PET-OMat-S (machine-learned potential) run on UAl3 (Pm-3m), (111) surface, 12.2 Å film (remark: not the ground state) finished: surface energy = 1.32 J/m²
HSE06 run on SrLaAgIn (F-43m), (110) surface, 8.2 Å film (remark: doubtful: it includes the strain energy of another functional's geometry) finished: surface energy = 0.66 J/m²